Calculated properties

Within HSE06, monoclinic MgZn₂₃Ga₂₄O₂₄N₂₄ [Cm, #8] is found to have a theoretical fundamental gap including spin–orbit effects of 1.82 eV.
Ba8Sr8Ti15GeO48 [Imm2] was studied in r2SCANh, where its theoretical fundamental gap including spin–orbit effects equals 3.13 eV, its theoretical density equals 5.68 g cm⁻³ and its E_hull (compound itself excluded from the hull) equals 17 meV per atom.